Ga5NP3As(11-20) surface [R3m], 3.8 Å film; r²SCAN; electron affinity χ 3.47 eV